First-principles data

crystal & space group & system & functional & avg. NN distance r$_{NN}$ [Å] & distance between the top and bottom atomic planes of the slab [Å] & minimum nearest-neighbour distance [Å] \\
\hline
(0 1 0) SnGe$_{4}$STe$_{4}$ surface & Cm & d$_{slab}$ = 8.4 Å & DFT-PBE & 2.712 & 6.723 & 2.398 \\